Calculated properties

r2SCAN predicts that the (H_i–C_O) defect complex in corundum (aluminum oxide) (charge +1, C1 symmetry, local vibrational mode: the 3rd highest of 3, a bend or wag of H across its bond to C) has a ν_harm of 1103 cm⁻¹, a vibrational frequency in the harmonic approximation with the defect's C labelled as ¹³C rather than ¹²C of 1101 cm⁻¹ and a ¹⁸O-labelled mode wavenumber in the harmonic approximation (label replacing one ¹⁶O at 1.71 Å from the C of the defect) of 1101 cm⁻¹.

rev-vdW-DF2 predicts that Ti(NH3)Cp adsorbed on N/Ti-terminated TiN(100) (remark: this method missed its lab check) has a ΔE_form (ref. Ti(s), CH4(g), NH3(g), H2(g)) of 4.13 eV.

HSE06 on r²SCAN+rVV10 geometries predicts that an antiparallel bilayer of ZrSe2 in AbC AcB stacking (at +4% biaxial strain, sites lettered from the bottom, anions in capitals) (remark: not checked against measurements) has an Ev(Γ) vs. top-surface vacuum level of -6.483 eV, a share of the VBM partial charge density in layer 1 from the bottom of 59 %, a share of the VBM partial charge density in layer 2 from the bottom of 41 %, an E_CBM at M w.r.t. the vacuum above the top surface of -4.874 eV, a projected weight of the lowest-energy conduction band state on layer 1 from the bottom of 33 % and a projected weight of the lowest-energy conduction band state on layer 2 from the bottom of 67 %.

r²SCAN + spin-orbit coupling gives MgZn2-type Cu2Cd (r2SCAN structure) an average Fermi velocity of 9.38 ×10⁵ m/s.

r²SCAN on r²SCAN+rVV10 geometries gives a surface W atom (bonded to H and 10 W, and to C and Si of the adsorbate; 0.1 Å above the adsorbate-free surface's top heavy atom; one of 2 alike) beside reacted SiMe3Cl (split into C3H9Si (on W) and Cl (on W)) on clean (110) surface of tungsten (coverage 0.88 per nm²) (remark: other products may be lower) an atoms-in-molecules (AIM) charge on W in the ground state of 0.13 e and a Q_Bader of W (final state, incl. core-hole charge) of -0.47 e.

HSE06-D3(BJ)//r²SCAN+rVV10 gives the reaction Cl* + H* → HCl(g) (recombinative desorption) at neighbouring atoms of two dimers in one row (Si-Cl and Si-H) on H-passivated Si(001)-2×1, except at the reaction site, with a single subsurface As atom just below that site (2.36 nm² cell) (remark: r2SCAN+rVV10 missed its lab check on barriers; its electronic state is in doubt) an activation barrier of 1.95 eV and an effective energy barrier including the desorption step (largest climb from any state to any later state) of 2.08 eV.

transition-state theory on ωB97M-V//r²SCAN+rVV10 predicts that (dimethylamino)trimethylsilane adsorbed on Si(100)-(2×1):OH,H (one pair per dimer, OH confined to one side of the dimer row) (1.18 nm² cell, gas at 10 Pa) (remark: not checked against measurements) has a log10(equilibrium coverage) of the molecularly adsorbed species at 250 °C, as a fraction of sites and with reactions neglected of -6.9.

r²SCAN+rVV10 predicts that HfCl4 adsorbed on a full inhibitor layer of bis(dimethylamino)dimethylsilane (bound by SiMe2(NMe2)2 + H* → SiC4H12N* + C2H7N; 2.0 per nm²) on β-Si3N4(0001) with 6.0 OH and 6.0 NH per nm² (1.50 nm² cell) (remark: not checked against measurements; the slab has a lower form) has an energy of molecular adsorption, with negative values meaning bound of -0.83 eV.

B3LYP-D4/C-PCM gives the first intermediate in the aqueous cleavage of the Si-O bond of Si(OH)2-O in the ring Si(OH)2O(SiH2O)3 (a cluster model of SiO2) by water (helped by H3PO4) (3 further explicit waters, etchant at 1 mol/L, associative path; at this point: adduct) an interatomic distance r(Si-O) for the bond to the departing group of 1.735 Å.

ωB97X-D3(BJ) predicts that the gas-phase abstraction Ru(C6H6)(chd) + CH3 → Ru(cyclo[CH2CHCHCHCHCH])(C6H6) + CH4 (chd: 1,3-cyclohexadiene) has an activation entropy ΔS‡ at 298 K and 1 bar for the doublet pathway from isolated reactants of -147.8 J/(mol K) and a ZPVE term in the enthalpy barrier for the doublet channel with respect to infinitely separated reactants of -3.1 kJ/mol.

transition-state theory with Eckart tunneling on ωB97M-V//ωB97X-D3(BJ) predicts that the gas-phase reaction HfCp2Cl2 + SiH3NHSiH3 → Hf(N(SiH3)2)CpCl2 + CpH (second reactant: a molecular model of an imide bridge; surface modeled: silicon nitride) (remark: not checked against measurements) has a log10 of the bimolecular rate constant in cm³/(molecule·s) at 100 °C (high-pressure limit) of -34.0, a log10 of the bimolecular rate constant in cm³/(molecule·s) at 200 °C (high-pressure limit) of -30.4, a log10 of the bimolecular rate constant in cm³/(molecule·s) at 300 °C (high-pressure limit) of -27.9 and a log10 of the bimolecular rate constant in cm³/(molecule·s) at 400 °C (high-pressure limit) of -26.1.

r2SCAN predicts that a Si dangling bond (backed by two Ge and one O) with added O near the interface of HfO2/SiO2 on Si0.75Ge0.25(001) strained to Si (0.4 Å into the Si0.75Ge0.25 from interface 4, the lower (001) face of Si0.75Ge0.25 against SiO2) (remark: one site in one model; one charge is only metastable; a lower structure may be missing; the passivant also bonds to other atoms; includes a wider rearrangement of the stack; the same calculation in HSE06 missed its lab check) has a thermodynamic charge transition level ε(0/-1) referenced to the Si0.75Ge0.25 valence band maximum of -0.41 eV.

PBEsol ΔSCF on r²SCAN geometries gives an O atom (bonded to 3 Al at 1.75 to 1.97 Å; 5.5 Å into the amorphous Al2O3 from the electrode's outer plane) in a stack of amorphous Al2O3 between TiN(001) electrodes with 5.2 more O per nm² (remark: atoms' shifts narrowly missed their lab check; one small model of the interface; the stack has a lower, rebuilt form; the shift's zero is unsure by a few tenths of an eV) a ΔBE(O 1s) vs. the mean in amorphous Al2O3 at 3–5.5 Å from the metal of 0.75 eV, an initial-state O 1s binding-energy shift, referenced to the average in the a-Al2O3 at 3–5.5 Å from the metal of 0.57 eV and a final-state screening component of the O 1s XPS shift relative to the mean line 3–5.5 Å into the amorphous Al2O3 from the metal of 0.18 eV.

r²SCAN+rVV10 predicts that one NO molecule in non-crystalline SiO2 (at one cell's bottleneck, in a ring of 9 Si and 9 O atoms, centred 2.25 Å from the nearest atom of the undisturbed glass, closest contact O to O 2.51 Å) (remark: not checked against measurements; a learned potential made the glass; the search can miss sites where the gas takes an electron or reacts) has a permeation activation energy EP (maximum along the most favorable pathway through the glass, measured from the free gas) of 0.64 eV, an overall diffusion barrier along the optimal minimum-energy path (MEP) through the glass, referenced to the lowest-energy site of 0.98 eV and a zero-point vibrational energy correction to the permeation barrier height of 0.05 eV.

r2SCAN predicts that an O atom (neighbours Ga at 1.84 Å (which has 4 O), Ga at 1.96 Å (5 O), Ga at 2.04 Å (4 O); 2.48 Å from the defect) at an O vacancy (charge 0; the missing O was bonded to 3 Ga; nearest metals Ga at 1.4 Å, Ga at 1.6 Å, Ga at 2.1 Å, Ga at 3.0 Å and Ga at 3.4 Å) in amorphous Ga2O3 (a-Ga2O3) (remark: not checked against measurements; a learned potential made the glass; with the core hole its sign may differ) has an initial-state O 1s core-level binding energy shift relative to the O average in the defect-free film of 0.27 eV and an initial-state oxygen 1s core-electron binding energy minus that of the same atom without the defect of 0.48 eV.

transition-state theory on optB88-vdW//r²SCAN+rVV10 predicts that the reaction RuCp2 → Ru(C5H5)* + C5H5* (RuCp2 = bis(cyclopentadienyl)ruthenium) on Cu2O(100) with 5.6×10¹⁴ cm⁻² bridging OH (copper native oxide model) (1.43 nm² cell, gas at 10 Pa) (remark: r2SCAN+rVV10 missed its lab check on sticking probabilities; with estimated vibrations) has a log10 of the forward rate constant from the adsorbed state (s⁻¹) at 250 °C of -11.6.

HSE06 predicts that an As dangling bond (backed by two Ga and one As) near the interface of Al2O3 on As-terminated GaAs(001) (1.6 Å into the GaAs from interface 2, the lower As-terminated (001) face of GaAs against Al2O3, total charge 0, reaction: As• + H2 → As-H + H) (remark: one path at one site in one model; the bonds that change differ from those named; the released atom ends up bonded, not free; not checked against measurements) has an activation energy of the reverse reaction of 0.30 eV.

r²SCAN+rVV10//rev-vdW-DF2 gives CHCHCHCH adsorbed on the Si-terminated (10-11) surface of hexagonal MoSi2 (remark: the same calculation in rev-vdW-DF2 missed its lab check) a formation energy relative to CH4(g) and H2(g) of 4.15 eV.

rev-vdW-DF2 predicts that the decomposition of adsorbed NH3 to adsorbed NH2 and adsorbed H on silicon-terminated TiSi(210) (indexed with b < c < a) (remark: not checked against measurements) has a ΔE_rxn (species adsorbed separately) of 0.22 eV.

HSE06 on r²SCAN+rVV10 geometries gives indium-doped GaN, hexagonal BN-like polymorph with planarity enforced, 41.7% cation-site doping (stress-free, one quasi-random Ga28In20N48 cell) (remark: not checked against measurements) an E − Ewz of 409.9 meV per formula unit.

r²SCAN + Landauer transport predicts that the (110) twin boundary in B20 CoSi (remark: this method missed its lab check on pure metals' clean boundaries; a lower structure may exist; sensitive to the cell, as the crystal has few channels; may not be converged) has a specific resistance of 44.3 fΩ m², a mean probability of electron backscattering at the interface of 74.5 % and a ballistic Landauer conductance per unit area of 0.01684 ×10¹⁵ S/m².

r²SCAN+rVV10//rev-vdW-DF2 predicts that a (001) slab of zirconium trialuminide (No. 139) (outer planes as cut: Al/Zr/Al2/Zr at depths of 0.0/0.1/2.2/4.2 Å, axes: 4.0 × 4.0 × 17.3 Å) (remark: not checked against measurements) has a γ_surf (at mid-range chemical potentials) of 2.0 J m-2.

RPBE//rev-vdW-DF2 gives Mo(CH2CHCHCH2)3 adsorbed on the Mo(110) surface (remark: the same calculation in rev-vdW-DF2 missed its lab check; some starts fell apart, so it may be short-lived) an adsorption energy (negative values indicate binding) of -2.96 eV and a formation energy referenced to solid Mo and gas-phase CH4 and H2 of 12.92 eV.

PBEsol gives wurtzite GaN with Dy on 25% of the cation sites (stress-free, one quasi-random Ga36Dy12N48 cell, uniform polarization reversal through the layered hexagonal structure) (remark: not checked against measurements) a polarization switching barrier of 293.7 meV per formula unit, an energy difference between the reversed and initial states at fixed dopant positions of 8.4 meV per formula unit and a ½ΔP on switching, c-axis component of 114.1 μC/cm².

RPBE//rev-vdW-DF2 predicts that the reaction Co(EtCp)* → Co* + (EtCp)* on Al/Co-terminated CoAl(110) (remark: may include the slab's own magnetism; DFT didn't follow the whole path) has an intrinsic activation energy of the surface step, from the adsorbed reactant of 1.77 eV.

RPBE//rev-vdW-DF2 gives the surface reaction CH3C(O)CHCHC(CC)CC* + O* ⟶ CH2C(O)CHCHC(CC)CC* + OH* on the Ru(10-11) slab (remark: the barrier may be too low, as DFT didn't follow the whole path; the barrier may be far too high, as the path may not begin at the reactant's lowest pose) an activation energy relative to the separately adsorbed reactants of 1.44 eV.

r2SCAN gives an O atom (bonded to 1 In, 1 Ga and 1 Zn; 3.72 Å from the defect) at an O vacancy (charge +2; the missing O was bonded to 2 In and 2 Zn; nearest metals Zn at 1.8 Å, Zn at 2.1 Å, In at 2.3 Å, In at 2.7 Å and Ga at 3.3 Å) in a-In–Ga–Zn–O with cation ratio In:Ga:Zn = 2:1:1 (remark: not checked against measurements; a learned potential made the glass; includes a lasting rearrangement of the glass; without the cell's charged background, about 0.2 eV higher per unit of positive charge; with the core hole its sign may differ) an initial-state O 1s core-level binding energy shift relative to the O average in the defect-free film of -0.27 eV and an initial-state oxygen 1s core-electron binding energy minus that of the same atom without the defect of -0.20 eV.

PBE0-D3(BJ) on r²SCAN+rVV10 geometries gives the reaction Al-O + H2O → Al-OH + H-O of one molecule with one Al-O bond in amorphous HfAl2O5 (at one 1.77 Å bond picked as typical, with the attacked Al bonded to 4 O, and the leaving O to 2 Al and 1 Hf at angles of 113° and 142° to the bond) (remark: a learned potential made the glass) a calculated Γ-point band gap of the cell before the molecule is introduced of 6.57 eV and a calculated zone-center band gap of the supercell with the intact molecule next to the reaction site of 6.60 eV.

HSE06 gives Sn-site Al in free-standing 1T-SnSe2 single layer (remark: such sites, shapes and spins missed their lab check) a total spin magnetization for charge state 0 of 1 μ_B, a total spin magnetization for charge state -1 of 0.0 μ_B, a nearest-neighbour Al–Se distance in charge state -1 of 2.61 Å and a Bader charge of the Al atom in charge state -1 of 2.21 e.

ωB97X-D3(BJ) gives gaseous Mo(O)H⁺ (triplet, cation of: hydridooxomolybdenum) a Hirshfeld charge on Mo of 1.19 e, a Hirshfeld charge on O of -0.14 e, a Hirshfeld charge on H of -0.06 e, a Hirshfeld Nα − Nβ for the Mo atom of 2.04, a Hirshfeld Nα − Nβ for the O atom of -0.07 and a Hirshfeld Nα − Nβ for the H atom of 0.04.

r2SCAN gives Os_Sn in rutile stannic oxide (No. 136) (charge +2) a mean Bader charge on 2 O atoms at 1.9 Å from the defect centre of -1.05 e, a mean Bader charge on 4 O atoms at 2.0 Å from the defect centre of -1.09 e, a mean Bader charge on 2 Sn atoms at 3.2 Å from the defect centre of 2.56 e, a mean Bader charge on 4 O atoms at 3.6 Å from the defect centre of -1.27 e, a mean Bader charge on 3 Sn atoms at 3.7 Å from the defect centre of 2.57 e and an atoms-in-molecules (AIM) charge of one tin atom 3.8 Å from the defect's center of 2.57 e.

HSE06 on r²SCAN geometries predicts that a Ga atom (neighbours O at 1.85, 1.85 and 1.91 Å; H at 1.55 Å; nearest metal Ga at 2.73 Å; 1.55 Å from the defect) at interstitial H (charge -1; as H on metal; nearest metals Ga at 1.5 Å, Ga at 2.0 Å, Ga at 3.2 Å, Zn at 3.3 Å and Ga at 3.6 Å) in amorphous GaZnO_x (Ga/Zn = 5/1) (remark: such values missed their lab check; a learned potential made the glass; usually not the lowest form at this charge; includes a lasting rearrangement of the glass; the sign means little, as η is near 1) has a NQCC C_Q for Ga-71 of -25.7 MHz and an asymmetry ηQ of the quadrupole coupling tensor of 0.94.